First-principles data

[r2SCAN+rVV10] zinc-doped ZrO2 in the polar Pca2_1 phase, Zn on 3.12% of cation sites with compensating V_O on 1.56% of O sites, zero pressure, single Zr31ZnO63 SQS realization, uniform (no nucleation or domain walls) switching via Pbcm with through-plane O displacement past the cations: transition-state volume per cation = 33.14 Å3, theoretical band gap (at the transition state) = 3.65 eV
[r2SCAN+rVV10] Ge:ZrO2 in the antipolar Pbca phase, 6.25 cation% Ge, on a (111) polar-phase template at 0% epitaxial strain, in its own energetically favored orientation, one Zr30Ge2O64 quasirandom configuration: average volume per cation = 33.57 Å3, σin-plane, mean (+ tensile, − compressive) = 2.3 GPa
[r2SCAN+rVV10] vacancy-compensated Er-doped ZrO2 (monoclinic, P21/c) with 6.25% Er on cation sites and 1.56% vacancies on O sites, on a (001) polar-phase template at -2% epitaxial strain, in its own energetically favored orientation, one Zr30Er2O63 quasirandom configuration: average volume per cation = 34.38 Å3, σin-plane, mean (+ tensile, − compressive) = -9.6 GPa
[r2SCAN+rVV10] polar o-phase of Hf0.5Zr0.5O2 (Pca2_1) with Sn substituting 6.25% of the cations and 1.56% of the O sites left vacant without charge compensation, fully relaxed Hf15Zr15Sn2O63 supercell, one special quasi-random structure: average volume per cation = 33.57 Å3, average anion off-centering along the polar direction, relative to the fluorite sites = 0.277 Å
[r2SCAN+rVV10] t-HfO2 (space group P42/nmc) co-doped with 12.5% Al and 6.25% Ce on cation sites plus 3.12% compensating V_O per O site, fully relaxed Hf26Al4Ce2O62 supercell, one special quasi-random structure (remark: the tetragonal cell is distorted, and is tetragonal only on average): average volume per cation = 33.17 Å3
[r2SCAN+rVV10] tetragonal P42/nmc phase of Hf0.5Zr0.5O2 with La on 6.25% of the cation sublattice, 1.56% of O sites vacant for charge compensation and a further 3.12% vacant without compensation, fully relaxed Hf15Zr15La2O61 supercell, one special quasi-random structure (remark: the tetragonal cell is distorted, and is tetragonal only on average): average volume per cation = 33.88 Å3
[r2SCAN+rVV10] calcium and molybdenum co-doped ZrO2, antipolar orthorhombic phase (Pbca), at 3.12% and 3.12% of cation sites, respectively, fully relaxed Zr30CaMoO64 supercell, one special quasi-random structure: average volume per cation = 33.68 Å3
[r2SCAN+rVV10] Zn0.67Mg0.33O (wurtzite), Ca content 8.33% of cation sites, fully relaxed Zn28Mg16Ca4O48 supercell, one special quasi-random structure: average volume per cation = 24.16 Å3, c/a ratio = 1.569, internal parameter u averaged over the cell = 0.3878
[r2SCAN+rVV10] tetragonal polymorph of Hf0.5Zr0.5O2 (P42/nmc) with silicon replacing 6.25% of the host cations, on a (111) polar-phase template at -1% epitaxial strain, in its own energetically favored orientation, one Hf15Zr15Si2O64 quasirandom configuration (remark: the tetragonal cell is distorted, and is tetragonal only on average): average volume per cation = 33.43 Å3, σin-plane, mean (+ tensile, − compressive) = 1.4 GPa
[r2SCAN+rVV10] polar orthorhombic (Pca21) HfO2 with Sc on 12.5% of the cation sites and compensating vacancies on 3.12% of the O sites, (111) film at +2% biaxial strain, one quasi-random Hf28Sc4O62 cell: average volume per cation = 33.77 Å3, average anion off-centering along the polar direction, relative to the fluorite sites = 0.250 Å, σin-plane, mean (+ tensile, − compressive) = 5.7 GPa
[r2SCAN+rVV10] calcium-doped ZrO2 in the polar Pca2_1 phase, Ca on 3.12% of cation sites with compensating V_O on 1.56% of O sites, on a (001) polar-phase template at +3% epitaxial strain, in its own energetically favored orientation, one Zr31CaO63 quasirandom configuration: average volume per cation = 35.25 Å3, σin-plane, mean (+ tensile, − compressive) = 8.2 GPa
[r2SCAN+rVV10] GaN (wurtzite), Sc content 50% of cation sites, (0001) film, 0% biaxial strain, one Ga24Sc24N48 SQS, lowest-barrier unconstrained switching path found, 48 f.u.: transition-state volume per cation = 25.11 Å3, ratio of lattice constants c/a at the transition state = 1.498, theoretical band gap (at the transition state) = 2.73 eV
[r2SCAN+rVV10] antipolar orthorhombic HfO2 (space group Pbca) in which yttrium and cerium substitute for 12.5% and 6.25% of the cations, respectively, and 3.12% of the oxygen sites are left empty to compensate, fully relaxed Hf26Y4Ce2O62 supercell, one special quasi-random structure: average volume per cation = 34.04 Å3
[r2SCAN+rVV10] Pca2₁ HfO2 with 6.25% Ti on the cation sites, (111) film, 0% biaxial strain, one Hf30Ti2O64 SQS, lowest-barrier unconstrained switching path found, 32 f.u.: transition-state volume per cation = 33.15 Å3, theoretical band gap (at the transition state) = 3.27 eV
[r2SCAN+rVV10] Sc-substituted AlN in the layered hexagonal phase, kept flat, with Sc at 16.7% cation-site occupancy, epitaxially strained to the (0001) plane of the wurtzite phase at +2% biaxial strain, single Al40Sc8N48 SQS: average volume per cation = 19.82 Å3, c/a ratio = 1.341, σin-plane, mean (+ tensile, − compressive) = -17.6 GPa
[r2SCAN+rVV10] Hf-doped wurtzite AlN with Hf on 6.25% of cation sites and charge-compensating vacancies on 2.08% of cation sites, fully relaxed Al44Hf3N48 supercell, one special quasi-random structure: average volume per cation = 21.30 Å3, c/a ratio = 1.591, internal parameter u averaged over the cell = 0.3855